4H-CSi, magnesium-magnesium pair (Mg_{Si}–Mg_{Si}), 4H polytype, charge 0, spin 2, on the hexagonal site of Si and the quasi-cubic site of Si, about C1 symmetry, nucleus: Si with 4 C at 1.82 to 1.89 Å, 1.82 Å from the atom with the most spin by HSE06 (remark: a state with opposed spins is lower; the ground state is unsure) -> local spin population from Voronoi analysis 0.012 electrons, s-orbital spin population in the atom's PAW sphere -0.004 electrons, p-orbital spin population in the atom's PAW sphere -0.005 electrons, d-orbital spin population in the atom's PAW sphere 0.015 electrons